Computed values

compound, system, theory, remark, log10 of the uptake rate on Cu(111) over that on HfO2 (250 °C)
clean Cu(111) vs. amorphous HfO2 with 6.7 OH/nm², "initial uptake of MoO2Cl2 after the inhibitor butylphosphonic acid (100 Pa; a full layer wherever it stays), gas-phase precursor at a pressure of 10 Pa", transition-state theory on rev-vdW-DF2//r2SCAN+rVV10 (no better than guessing on published processes), "this method missed its lab check on sticking probabilities; first steps on ideal surfaces, not a film's selectivity; one patch of a glass that a learned potential made; this approach missed its lab check on selectivity; uptake on Cu(111) is rough; uptake on HfO2 is rough", -10.3